DFT results

Compound	Space group	Functional	Remark	Energy of mixing ΔE_mix (reference states: CoSi2 and CoGe2, both in space group Fm-3m) [meV atom⁻¹]
cubic ordered CoSi0.75Ge1.25	P-43m	optB88-vdW	doubtful: it includes the strain energy of another functional's geometry	44.19